DFT results

With DFT (r2SCAN), we obtain for tetragonal Hf₂NbRh (P4/mmm) a C_abs/V of a small sphere in water (400–700 nm) of 15 μm²/μm³ and a C_abs/V of a small sphere in water (700–1350 nm) of 3.9 μm²/μm³.
With r²SCAN+rVV10, we obtain for AgCuSn2Se4 (Fmm2) a C_abs/V of a small sphere in water (400–700 nm) of 13 μm²/μm³ and a C_abs/V of a small sphere in water (700–1350 nm) of 4.9 μm²/μm³.
Calculations on Ni8AlB2 (C2/m) with DFT (r2SCAN) yield a C_abs/V of a small sphere in water (400–700 nm) of 21 μm²/μm³ and a C_abs/V of a small sphere in water (700–1350 nm) of 4.4 μm²/μm³.
With DFT (r2SCAN), we obtain for tetragonal SrPd₈Cu₄ (I4/mmm) a C_abs/V of a small sphere in water (400–700 nm) of 17 μm²/μm³ and a C_abs/V of a small sphere in water (700–1350 nm) of 5.5 μm²/μm³.
With DFT (r2SCAN), we obtain for Hf4ZnGeC2 (P-6m2) a C_abs/V of a small sphere in water (400–700 nm) of 18 μm²/μm³ and a C_abs/V of a small sphere in water (700–1350 nm) of 6.5 μm²/μm³.
With r²SCAN+rVV10, we obtain for tetragonal La₄BiTe₇ (P4̄m2) a C_abs/V of a small sphere in water (400–700 nm) of 11 μm²/μm³ and a C_abs/V of a small sphere in water (700–1350 nm) of 14 μm²/μm³.
With DFT (r2SCAN), we obtain for La3RhIrPdSn3 (P-6) a C_abs/V of a small sphere in water (400–700 nm) of 13 μm²/μm³ and a C_abs/V of a small sphere in water (700–1350 nm) of 4.3 μm²/μm³.
With r²SCAN+rVV10, we obtain for monoclinic AsP (P2₁/m) a C_abs/V of a small sphere in water (400–700 nm) of 3.4 μm²/μm³ and a C_abs/V of a small sphere in water (700–1350 nm) of 0.24 μm²/μm³.